Computed values

Within r2SCAN, Sr4ZnO5 [P-3m1] is found to have a calculated direct gap Eg^dir of 2.61 eV.
Sc3Se4 [I4132] was studied in r²SCAN+rVV10, where its mass density equals 4.71 g/cm^3, its cohesive energy per atom equals 5.30 eV/atom and its density of states at the Fermi level equals 0.399 per eV per atom.
Within r2SCAN, Mg2ZrCr [P4/nmm] is found to have a maximum atomic magnetic moment μ_max of 2.75 μ_B, a magnetisation μ0M of 0.00 T and a magnitude of the spin polarization at the Fermi level of 0.00 %.
ordered K0.5Li0.5V2O4 [#12] was studied in r²SCAN+U, where its mean atomic volume equals 11 Å^3/atom.
MgZn2BeTe4 [I-4] was studied in r2SCAN, where its formation energy equals -0.6 eV/atom.
CaK2Te5Y2 [#160] was studied in r²SCAN+rVV10, where its mean atomic volume equals 35 Å^3/atom.
Ca2CuIn [#69] was studied in r2SCAN, where its formation energy equals -0.3 eV/atom.
Within r2SCAN, a (110)-oriented CaCs2Te2 surface [#72] is found to have a surface energy of 0.2 J/m2.
Within r2SCAN, WMn2B4 [Immm] is found to have a bulk modulus B of 274 GPa.
Er2MoO5 [#12] was studied in r2SCAN, where its elastic shear modulus equals 77 GPa and its elastic modulus (E) equals 203 GPa.
Within r²SCAN+rVV10, Cu2Hg2O5Sn [#15] is found to have a maximum atomic magnetic moment μ_max of 0.61 μ_B, a magnetisation μ0M of 0.00 T and an energy of the lowest non-ferromagnetic order relative to the ferromagnetic state of -37 meV per magnetic atom.
BIn [#2] was studied in r2SCAN, where its formation energy equals 0.0 eV/atom.
Within r2SCAN, a (103)-oriented Ga2Mn3 surface [#139] is found to have a surface energy of 1.4 J/m2.
Mo8O21 [Pc] was studied in r²SCAN+U, where its formation energy equals -1.9 eV/atom.
F8Fe2Zn [#81] was studied in r²SCAN+U, where its formation energy equals -2.6 eV/atom.
Within G₀W₀@r²SCAN, before the exciton, C28H2O10N28S4 [#2] is found to have a calculated QP gap Eg (G₀W₀, no e–h interaction) of 3.09 eV.
Fe6Be27B4 [R-3m] was studied in r2SCAN, where its mass density equals 3.58 g/cm^3, its E_hull (compound itself excluded from the hull) equals 31 meV per atom, its cohesive energy per atom equals 4.30 eV/atom and its density of states at the Fermi level equals 0.19 per eV per atom.
ZrI2Br [C2/m] was studied in r²SCAN+D4, where its elastic shear modulus equals 8 GPa and its elastic modulus (E) equals 21 GPa.
Within r²SCAN+rVV10, YMnTe3 [P4/nmm] is found to have a mean atomic volume of 29 Å^3/atom.
Within r²SCAN+U, Nb2O4Ti [#2] is found to have a mean atomic volume of 12 Å^3/atom.
Within r²SCAN+U, CuFeO5Rh2 [#187] is found to have a bulk modulus B of 203 GPa.
Within r2SCAN, AgAlV2 [#129] is found to have a mass density of 6.52 g/cm^3, a cohesive energy per atom of 4.15 eV/atom and a density of states at the Fermi level of 0.12 per eV per atom.
Within r²SCAN+rVV10, Ag5S4Ti [#2] is found to have a formation energy of -0.5 eV/atom.
Cs4Na2Cu5AlF24 [P-1] was studied in r²SCAN+U, where its mass density equals 4.21 g/cm^3 and its E_hull (compound itself excluded from the hull) equals -26 meV per atom.